Calculated properties

Al<sub>2</sub>Fe<sub>3</sub>Si (P-3m1, No. 164), substitutional copper impurity at the iron site (8-fold site), 1-in-27 replacement; DFT-PBEsol; lattice parameter a: 3.955 Å; c: 4.868 Å; ⟨d<sub>NN</sub>⟩ (dopant site, 8-fold coordination): 2.483 Å; relative change in volume per atom: 0.362 %